Calculated properties

With GGA-PBEsol, we obtain for Zn2SeTe (space group Pmc21) (Pm site ordering, fraction of unlike pairs = 67%) a total-energy difference E − E(ordered P3m1) of -12.97 meV per atom.
Calculations on Pt3Se4Te2 (space group P-3m1) (P-3m1 order with 67% unlike pairs) with GGA-PBE (remark: doubtful: it includes the strain energy of another functional's geometry) yield a total-energy difference E − E(ordered P3m1) of 2.245 meV per atom.
With LDA, we obtain for Sn3S2Se4 (space group P-3m1) (P-3m1 site ordering, fraction of unlike pairs = 17%) (remark: doubtful: it includes the strain energy of another functional's geometry) a total-energy difference E − E(ordered P3m1) of 0.167 meV per atom.
With PBE+D3(BJ), we obtain for WSSe (space group P-3m1) a total-energy difference E − E(ordered P3m1) of 2.187 meV per atom.
With LDA, we obtain for W2S3Se (space group P-6m2) (P-6m2 site ordering, fraction of unlike pairs = 20%) (remark: doubtful: it includes the strain energy of another functional's geometry) a total-energy difference E − E(ordered P3m1) of 0.855 meV per atom.
With PET-OMat-S (machine-learned potential), we obtain for TiNbVN3 (space group P-6m2) (P-6m2 site ordering, fraction of unlike pairs = 0%) a total-energy difference E − E(ordered P3m1) of 14.30 meV per atom.
Calculations on V2S3Se (space group P-6m2) (P-6m2 site ordering, fraction of unlike pairs = 15%) with PET-OMat-S (machine-learned potential) (remark: doubtful: it includes the strain energy of another functional's geometry) yield a total-energy difference E − E(ordered P3m1) of 11.46 meV per atom.
With GGA-PBE, we obtain for HfZrTiN3 (space group P-3m1) (P-3m1 order with 0% unlike pairs) (remark: doubtful: it includes the strain energy of another functional's geometry) a total-energy difference E − E(ordered P3m1) of 3.677 meV per atom.
Calculations on HfZrVN3 (space group P-3m1) (P-3m1 order with 33% unlike pairs) with WC (remark: doubtful: it includes the strain energy of another functional's geometry) yield a total-energy difference E − E(ordered P3m1) of 0.423 meV per atom.
Calculations on W2SSe3 (space group P-3m1) (P-3m1 site ordering, fraction of unlike pairs = 20%) with r2SCAN+rVV10 (remark: doubtful: it includes the strain energy of another functional's geometry) yield a total-energy difference E − E(ordered P3m1) of 0.765 meV per atom.
Calculations on TaNbVN3 (space group P-6m2) (P-6m2 order with 14% unlike pairs) with GGA-PBE (remark: doubtful: it includes the strain energy of another functional's geometry) yield a total-energy difference E − E(ordered P3m1) of -0.337 meV per atom.
With HSE06, we obtain for InGaP2 (space group Pmc21) (Pm site ordering, fraction of unlike pairs = 67%) (remark: doubtful: it includes the strain energy of another functional's geometry) a total-energy difference E − E(ordered P3m1) of -21.88 meV per atom.
With AM05, we obtain for ScAlN2 (space group Pmc21) (Pm site ordering, fraction of unlike pairs = 67%) (remark: doubtful: it includes the strain energy of another functional's geometry) a total-energy difference E − E(ordered P3m1) of -47.39 meV per atom.
Calculations on Ge2InSbTe5 (space group P-3m1) (P-3m1 order with 33% unlike pairs) with r2SCAN+rVV10 (remark: doubtful: it includes the strain energy of another functional's geometry) yield a total-energy difference E − E(ordered P3m1) of 0.852 meV per atom.
With r²SCAN, we obtain for Au3In4Sn2 (space group P-3m1) (P-3m1 site ordering, fraction of unlike pairs = 33%) (remark: doubtful) a total-energy difference E − E(ordered P3m1) of 2.512 meV per atom.
Calculations on Ti2SSe3 (space group P-3m1) (P-3m1 site ordering, fraction of unlike pairs = 12%) with PET-OMAD-S (machine-learned potential) (remark: doubtful: it includes the strain energy of another functional's geometry) yield a total-energy difference E − E(ordered P3m1) of -0.038 meV per atom.
Calculations on Mo2SSeTe2 (space group P-6m2) (P-6m2 site ordering, fraction of unlike pairs = 0%) with LDA yield a total-energy difference E − E(ordered P3m1) of 2.799 meV per atom.
Calculations on CdZnO2 (space group Pmc21) (Pm site ordering, fraction of unlike pairs = 67%) with GGA-PBEsol yield a total-energy difference E − E(ordered P3m1) of -38.44 meV per atom.
With PET-OMAD-S (machine-learned potential), we obtain for GaScN2 (space group R-3m) a total-energy difference E − E(ordered P3m1) of 1.000 meV per atom.
With WC, we obtain for HfMoN2 (space group P-3m1) (P-3m1 site ordering, fraction of unlike pairs = 25%) (remark: doubtful: it includes the strain energy of another functional's geometry) a total-energy difference E − E(ordered P3m1) of -12.51 meV per atom.
With rev-vdW-DF2, we obtain for In4Se3S (space group P-3m1) (P-3m1 site ordering, fraction of unlike pairs = 0%) a total-energy difference E − E(ordered P3m1) of -0.307 meV per atom.
With GGA-PBE, we obtain for RuCoPtSi6 (space group P-3m1) (P-3m1 site ordering, fraction of unlike pairs = 33%) (remark: doubtful: it includes the strain energy of another functional's geometry) a total-energy difference E − E(ordered P3m1) of 1.385 meV per atom.
Calculations on YScInN3 (space group P-3m1) (P-3m1 site ordering, fraction of unlike pairs = 33%) with revPBE (remark: doubtful: it includes the strain energy of another functional's geometry) yield a total-energy difference E − E(ordered P3m1) of 0.470 meV per atom.
With GFN1-xTB (tight binding), we obtain for Mo2S3Se (space group P-3m1) (P-3m1 site ordering, fraction of unlike pairs = 5%) (remark: doubtful: it relaxed to a cell whose proportions differ from the given one's by over 8%) a total-energy difference E − E(ordered P3m1) of 5.343 meV per atom.